DFT results

crystal	system	functional	remark	ΔEB(Ti 2p) relative to Ti_Hf (q = 0) [eV]	initial-state term of ΔEB(Ti 2p) (reference: Ti on the Hf site, defect charge 0) [eV]	final-state relaxation contribution to the Ti 2p BE shift (reference: Ti on the Hf sublattice at charge 0) [eV]
m-hafnium oxide	nearest-neighbor Mg_{Hf}–Ti_{Hf} pair, charge -2, atom: Ti with 7 O at 1.80 to 2.37 Å, part of the defect	r2SCAN ΔSCF	such values missed their lab check, which had only other elements	-0.60	-0.74	0.14